[r2SCAN+rVV10] C14 Be₂Mo (101̄0) (space group P6₃/mmc): surface energy = 3.51 J/m²
[r2SCAN+U] RaCr2O6 (space group Cmcm): volume = 15.0 Å³ per atom
[r²SCAN] GaNbPt₆ (space group Fm3̄m): formation energy = -0.55 eV per atom
[r²SCAN] CaCu₂O₂ (space group I4₁/amd): calculated band gap = 1.70 eV
[HSE06] Ca₃Ge₃O₁₂V₂ garnet: calculated band gap = 3.29 eV
[r²SCAN] antifluorite Mg₂Sn: density = 3.60 g/cm³, energy above competing phases = -65 meV/atom, cohesive energy = 2.49 eV/atom; vs expt.: density 3.53 g/cm³ (antifluorite)
[Meep, on r2SCAN] GaPaZn (space group P6₃/mmc): wire-grid extinction ratio at 365 nm = 25.8 dB, wire-grid transmittance at 365 nm = 65 %
[anisotropic Eliashberg theory in r2SCAN] N₄Sc₂Zr₃ (space group C2/m): superconducting temperature by anisotropic Eliashberg theory in r2SCAN = 3.0 K
[r2SCAN+U] F₂MnNiO₂ (space group Cmmm): bulk modulus = 179 GPa
[r²SCAN] SrV2O6 (space group Pbcn): magnetic moment = 0.00 μB per atom
[r²SCAN] SmPtSi (space group I41md): shear modulus = 44 GPa, Young's modulus = 119 GPa
[r²SCAN] Mo3N2 (space group R-3m): volume = 11.2 Å³ per atom